Calculated properties

Formula, Space group, Case, Functional, Result
Ga2SSe2, Imm2, "neutral Ga vacancy, 45-atom cell", r2SCAN, net spin moment of the cell 1 μB; largest spin moment on one atom 0.328 μB
BiSn2Cu3, P6_3/mmc, "Sb substitutional on Sn, 1 in every 12 substituted", HSE06, substitution energy -0.1 eV